First-principles data

Calculations on the (30-31)[1-210] symmetric tilt grain boundary in hcp Ru (pulled along its normal at 0 K with the lateral lattice held, 60-site bicrystal 2.7 Å across at its narrowest with boundaries 12 Å apart, 450 eV cutoff, strain counted from the clean bicrystal's length) with DFT (r2SCAN) (remark: a lower structure of the boundary may exist; the cell's two boundaries interact) yield a distance between the Ru-Ru neighbours that the load stretches most (at 0% strain) of 3.07 Å and a radius of the largest void, to the nearest nucleus (at 0% strain) of 2.1 Å.